r²SCAN run on InNTi₂ MAX phase, dilute limit of Ho doping finished: heat of solution of Ho = -0.16 eV, heat of solution of Ho at saturation = 1.17 eV, change of volume by one atom of Ho = 11.3 Å³
r²SCAN run on Ba-Mg-In compound BaMg₂In₂ [#139] finished: energy of formation = -0.42 eV per atom